Computed values

With DFT-PBEsol, we obtain for Ag₂Cu₃Ni (P3̄m1) (+1% uniaxial strain along [0001]) a D(E) averaged from about 0.2 eV below to about 0.2 eV above E_F of 0.469 states/eV per atom, a strain energy E_s of 0.861 meV atom⁻¹ and a stress along the uniaxial loading direction (positive for tension) of 1.772 GPa.

Calculations on ZrSiC₂ (R3m) with DFT-r2SCAN yield a V/N of 13.3 Å³ per atom.